DFT results

Q: What does PBEsol ΔSCF on HSE06 geometries give for a Si atom (bonded to 1 O at 1.64 Å and 3 Si at 2.40 to 2.58 Å; 1.3 Å from the defect's centre; 0.6 Å into the Si from the interface) at an O vacancy (charge 0; 0.3 Å into the Si from the interface) in a stack of SiO₂ on (001) silicon (remark: atoms' shifts narrowly missed their lab check; one small model of the interface; the frozen core made Si's shifts 12% too large in test molecules)?
A: The ΔBE (Si 2p, same atom, with defect minus without) is -0.64 eV, the initial-state Si 2p binding energy shift relative to the same atom in the defect-free structure is -0.20 eV and the screening part of the defect-induced Si 2p core-level shift (same atom, with vs. without the defect) is -0.44 eV.